{"compound": "Mg3MnCl8", "space_group": "R-3m", "method": "r²SCAN+U+rVV10", "field gradient Vzz (Mg) [×10²¹ V/m²]": 0.25, "field gradient's asymmetry (Mg)": 0.25, "quadrupole coupling size (Mg) [MHz]": 1.19, "highest NQR line (Mg) [MHz]": 0.353, "field gradient Vzz (Mn) [×10²¹ V/m²]": 0.93, "field gradient's asymmetry (Mn)": 0.01}
{"compound": "Y3Fe2Si3", "space_group": "Cmcm", "method": "DFT (r2SCAN)", "field gradient Vzz (Fe) [×10²¹ V/m²]": 2.58, "field gradient's asymmetry (Fe)": 0.55}